Simulation summary

monoclinic HfO2 in P21/c, Ti(Hf) center, charge state 0 by r²SCAN (remark: such values missed their lab check) => initial-state O 1s binding-energy shift from the perfect crystal (one atom 1.9 Å from the defect's centre, the lower in value of 2 sorts there) 0.27 eV, initial-state O 1s binding-energy shift from the perfect crystal (one atom 1.9 Å from the defect's centre, the higher in value of 2 sorts there) 0.42 eV, initial-state O 1s binding-energy shift from the perfect crystal (one atom 2.0 Å from the defect's centre) 0.19 eV, initial-state O 1s binding-energy shift from the perfect crystal (mean over 2 atoms 2.1 Å from the defect's centre) -0.04 eV, initial-state O 1s binding-energy shift from the perfect crystal (one atom 2.3 Å from the defect's centre, the lower in value of 2 sorts there) -0.18 eV, initial-state O 1s binding-energy shift from the perfect crystal (one atom 2.3 Å from the defect's centre, the higher in value of 2 sorts there) -0.11 eV
alpha-quartz SiO2, N(i) center, charge state -1 by r²SCAN (remark: such values missed their lab check) => initial-state O 1s binding-energy shift from the perfect crystal (one atom 3.0 Å from the defect's centre) -1.50 eV, initial-state O 1s binding-energy shift from the perfect crystal (one atom 3.2 Å from the defect's centre, the lower in value of 2 sorts there) -0.91 eV, initial-state O 1s binding-energy shift from the perfect crystal (one atom 3.2 Å from the defect's centre, the higher in value of 2 sorts there) -0.81 eV, initial-state O 1s binding-energy shift from the perfect crystal (mean over 2 atoms 3.3 Å from the defect's centre) -0.66 eV, initial-state O 1s binding-energy shift from the perfect crystal (one atom 4.1 Å from the defect's centre) -2.07 eV
HfZrO4 in Pc, Au(Hf) center, polar orthorhombic phase, alternating Hf/Zr (001) layers, charge state -1 by r²SCAN (remark: such values missed their lab check) => initial-state O 1s binding-energy shift from the perfect crystal (one atom 2.8 Å from the defect's centre) -0.61 eV, initial-state O 1s binding-energy shift from the perfect crystal (one atom 3.2 Å from the defect's centre) -0.04 eV, initial-state O 1s binding-energy shift from the perfect crystal (one atom 3.6 Å from the defect's centre) -0.13 eV